DFT results

When a zirconium substitutional on yttrium in double perovskite Ba2YOsO6 (site fraction 1/4) is calculated with revPBE0 (remark: not the ground state; doubtful), the M_tot per cell is 1 Bohr magnetons.

When Na substituting for Sn in rutile SnO2 in P42/mnm (25% Na) is calculated with PBEsol+SOC (remark: doubtful), the M_tot per cell is 0.001 Bohr magnetons and the maximum atom-resolved spin moment is 0.000 Bohr magnetons.